Ti2ZrVGe2 [P-4m2], -0.5% biaxial strain in the (001) plane
functional: HSE
calculated band gap E_g: 0.00 eV